According to MS-B86bl, MgYCu4 (space group #216) has a density of states within about 0.2 eV of the Fermi energy of 0.434 states/eV per atom.

At the GGA-PBEsol level, Mg2La2Sb2N (space group #139) shows a density of states within about 0.2 eV of the Fermi energy of 0.355 states/eV per atom, a Voigt–Reuss–Hill shear modulus of 39.64 GPa, a Hill Young's modulus E_H of 98.96 GPa, an elastic stiffness coefficient c11 of 113.7 GPa, an elastic stiffness coefficient c12 of 60.21 GPa and an elastic stiffness coefficient c13 of 24.71 GPa.

At the PBEsol+SOC level, Fe3GaAl2 (space group #123) (remark: doubtful) shows a density of states within about 0.2 eV of the Fermi energy of 1.352 states/eV per atom, a highest spin magnetic moment among all atomic sites of 0.670 μB and a largest orbital moment magnitude on any atom of 0.035 μB.

According to BLYP, MoPt4 (space group #87) ((001) plane strained biaxially by +1%, remaining dimensions unchanged) has a density of states within about 0.2 eV of the Fermi energy of 0.932 states/eV per atom.

According to TM, RuZn2Al6 (space group P-62m) has a density of states within about 0.2 eV of the Fermi energy of 0.369 states/eV per atom.

At the BLYP level, Mo3W5 (space group #25) (in the Nb3W5 lattice) shows a density of states within about 0.2 eV of the Fermi energy of 0.440 states/eV per atom.

At the GGA-PBEsol level, vanadium(IV) oxide (VO2) (space group #225) (in the CrO2 lattice) shows a density of states within about 0.2 eV of the Fermi energy of 0.630 states/eV per atom, a mean Fermi velocity ⟨v_F⟩ of 1.529 10⁵ m/s, a DOS spin polarization near E_F of 100 % and a highest spin magnetic moment among all atomic sites of 1.103 μB.

According to MN15-L, Sr2MgZn (space group #123) has a density of states within about 0.2 eV of the Fermi energy of 0.863 states/eV per atom and a mean Fermi velocity ⟨v_F⟩ of 3.964 10⁵ m/s.

At the r2SCAN+rVV10 level, Zr3Bi2 (space group R-3m) (on the lattice of Ti3Bi2) shows a density of states within about 0.2 eV of the Fermi energy of 0.440 states/eV per atom.

At the HSE level, Sn2Ge3 (space group #74) shows a density of states within about 0.2 eV of the Fermi energy of 0.026 states/eV per atom.

According to GGA-PBEsol, HfPtPd2 (space group #123) has a density of states within about 0.2 eV of the Fermi energy of 0.178 states/eV per atom, a mean Fermi velocity ⟨v_F⟩ of 3.481 10⁵ m/s, a Voigt–Reuss–Hill shear modulus of 104.5 GPa, a Hill Young's modulus E_H of 271.5 GPa, an elastic stiffness coefficient c11 of 332.4 GPa and an elastic stiffness coefficient c12 of 182.7 GPa.

According to r²SCAN, Ba3LaO4 (space group #12) ((001)-plane biaxial strain: -1.5%) has a density of states within about 0.2 eV of the Fermi energy of 0.222 states/eV per atom, an energy relative to the unstrained structure of 4.511 meV atom⁻¹ and an average in-plane stress (tensile positive) of -2.516 GPa.

At the HSE12 level, ScAg2Ga (space group #123) shows a density of states within about 0.2 eV of the Fermi energy of 0.304 states/eV per atom and a mean Fermi velocity ⟨v_F⟩ of 6.813 10⁵ m/s.

According to HSE, Sc3VP4 (space group #156) has a density of states within about 0.2 eV of the Fermi energy of 0.070 states/eV per atom, a Voigt–Reuss–Hill shear modulus of 79.93 GPa, a Hill Young's modulus E_H of 194.9 GPa, an elastic stiffness coefficient c11 of 197.6 GPa, an elastic stiffness coefficient c12 of 60.42 GPa and an elastic stiffness coefficient c13 of 74.54 GPa.

At the HSE03 level, HfZr2 (space group P6/mmm) (-1.5% biaxial strain in the (0001) plane, other dimensions held) shows a density of states within about 0.2 eV of the Fermi energy of 0.560 states/eV per atom, a mean Fermi velocity ⟨v_F⟩ of 3.901 10⁵ m/s, an energy relative to the unstrained structure of 8.424 meV atom⁻¹ and an average in-plane stress (tensile positive) of -4.129 GPa.

At the AM05+SOC level, RuPtAl2 (space group #123) shows a density of states within about 0.2 eV of the Fermi energy of 0.171 states/eV per atom and a mean Fermi velocity ⟨v_F⟩ of 7.320 10⁵ m/s.